Task: estimate the HISS result for V_O with added H near the a-Al<sub>2</sub>O<sub>3</sub>/a-SiO<sub>2</sub> interface (0.6 Å into the a-Al<sub>2</sub>O<sub>3</sub> from interface 1) (remark: one site in one model; a metastable level in HSE06; the passivant doesn't stay bonded at the defect; includes a wider rearrangement of the stack; an unsure charge correction; its depth differs with its charge; the same calculation in HSE06 missed its lab check).
Answer: transition level above valence band of amorphous Al2O3 (+3/+2) 4.89 eV